Computed values

Crystal & System & Method & Remark & Result \\
\hline
a-ZrF$_4$ & reaction Zr(NH3)2* + 4 F* → Zr vacancy + ZrF4(NH3)2(g) at a top Zr atom (originally bonded to 6 F), A = 1.39 nm² per surface cell & r2SCAN+rVV10 & not checked against measurements; one site of one small amorphous model & etch product desorption energy 3.95 eV \\
fluorinated bixbyite Y$_2$O$_3$(111) with a bridging fluorine density of 3.1 × 10¹⁴ cm⁻² & C atom (in C2H3O2; bonded to 2 O and C) of reacted acetic acid (split into C2H3O2 (on Y) and H (on O)), adsorption density 0.52 nm⁻² & r2SCAN ΔSCF on r2SCAN+rVV10 geometries & not checked against measurements; other products may be lower; less sure, as electrons probably drifted into a level that the hole pulls down & C 1s core-level shift (CLS) from the line of C with bonds to 2 O and to C in gas-phase AcOH -1.76 eV; ΔBE_final-state(C 1s) vs. C bonded to 2 O and C in AcOH(g) -1.81 eV \\
interstitial H in amorphous Ga-Sn-Zn oxide (Ga:Sn:Zn = 1:2:4) & charge +1, as a hydroxyl whose O is bonded to Zn at 2.02 Å, Sn at 2.07 Å, with the next O 1.71 Å from H & r2SCAN & a learned potential made the glass; this method's wavenumbers just missed their lab check & harmonic O–H stretch wavenumber 3394 cm^-1; interatomic distance of the O–H bond 0.979 angstrom; net charge on H by Bader partitioning 0.60 e \\
the aqueous cleavage of the Si-Si bond of Si(SiH3)(SnH3)(OH)-SiH3 (a cluster model of SiGeSn) by HF2⁻ & 3 further explicit waters, etchant at 1 mol/L, associative path & ωB97M-V/C-PCM//B3LYP-D4 & this method missed its lab check; no saddle was found, so a constrained structure stands in for it & G$_{rel}$ of the second TS (Si–Si bond rupture, 25 °C, zero at the isolated reactants) 69.5 kJ mol⁻¹ \\
Si-Si bond-cleavage reaction of SiH(OH)-SiH$_2$ in the ring SiH(OH)(SiH$_2$)$_5$ with OH⁻ in aqueous medium (a-Si cluster model) & associative pathway, 3 additional explicit waters, etchant concentration 1 mol/L & r2SCAN-D4/SMD//B3LYP-D4 & this method missed its lab check & G$_{rel}$ of the reactant complex (RC) at 25 °C, with the infinitely separated reactants set to zero -21.6 kJ mol⁻¹; Gibbs free energy change at 25 °C from the separated reactants to transition state 1 (Si-O bond-forming step) 35.7 kJ mol⁻¹; G$_{rel}$ of the 1st intermediate (adduct, T = 25 °C, referenced to separated reactants) 6.3 kJ mol⁻¹; G$_{rel}$ of the second TS (Si–Si bond rupture, 25 °C, zero at the isolated reactants) 14.6 kJ mol⁻¹; ΔG(IM2) relative to isolated reactants (bond cleaved, new group on central atom, T = 25 °C) -14.6 kJ mol⁻¹; TS3 free energy referenced to the free reactants (H transfer, 25 °C) -18.5 kJ mol⁻¹ \\
monolayer GeS in the SnS structure & at +4% strain along the armchair axis with the other axis held, in a form that is relaxed from a start with the two planes slid opposite ways, and the metals close together between the chalcogens, on the polar form's lattice & r2SCAN & not checked against measurements & E − E$_{polar}$ 99.44 meV per 4-atom cell \\
one Cr adatom at the triangular-microfaceted B step of the Hf(0001) surface & - & transition-state theory on PBEsol & the same calculation in r2SCAN+rVV10 missed its lab check on barriers; the prefactor is assumed, and may be tenfold off & exchange rate per path for step descent at 25 °C 21000 s⁻¹; exchange rate per path for step descent at 100 °C 820000 s⁻¹; exchange rate per path for step descent at 250 °C 5.4e+07 s⁻¹; exchange rate per path for step descent at 400 °C 5.5e+08 s⁻¹ \\
H$_3$PO$_4$ attack on a Si(OH)$_3$-OSiH$_3$ cluster representing SiO$_2$ with Si–O bond rupture in aqueous medium & associative alternative to the lowest reaction path identified, at 1 M etchant with 4 more explicit waters & ωB97M-V/C-PCM//B3LYP-D4 & this method missed its lab check & Gibbs energy of activation at 25 °C taken as the largest increase from the reactants or any preceding minimum 73.7 kJ mol⁻¹ \\
La-doped antipolar orthorhombic Pbca HfO$_2$ with 6.25% La on the cation sites and 1.56% charge-compensating O vacancies on the O sites & lattice-matched to the polar phase's (111) plane under -1% biaxial strain, own minimum-energy orientation, cation disorder from a single Hf$_{30}$La$_2$O$_{63}$ SQS & LDA & not checked against measurements & energy relative to the polar o-phase (Pca2_1) film -9.7 meV per formula unit \\
Ge(111):H (1 H per top Ge) & etch step (*Ge)GeF3 + HF(g) + HF(g) → *GeH + GeF4(g) + HF(g) (HF breaking the last Ge-Ge back bond, with a second HF as the proton's relay; once the site has reacted with 2 HF), 1.25 nm² slab model & r2SCAN+rVV10 & may include the relief of strain in an etched pit; other bonds change too; the product probably lies well above its usual form & final-state length of the newly formed Ge–H bond 1.81 angstrom \\
a regular As-As bond near the interface of Al2O3 on As-terminated GaAs(001) & 1.5 Å into the GaAs from interface 2, the lower As-terminated (001) face of GaAs against Al2O3, total charge 0, reaction: As-As + H2O → As-OH + H-As & HSE06 + transition-state theory with a kT/h prefactor & one path at one site in one model; the molecule starts bonded to another atom; may include a change elsewhere in the stack; not checked against measurements & decadic logarithm of the forward rate constant in 1/s, corrected for zero-point energy, at 125 °C -20.6; decadic logarithm of the forward rate constant in 1/s, corrected for zero-point energy, at 400 °C -6.7 \\
reaction Mo(N(CH3)2)3(NH2)* + H* → Mo(N(CH3)2)2(NH2)* + HN(CH3)2* on Mo/N-terminated β-Mo2N(001) & - & optB88-vdW//rev-vdW-DF2 & this method puts whole depositions too far uphill & reaction energy at infinite separation of the adsorbed species -0.14 eV \\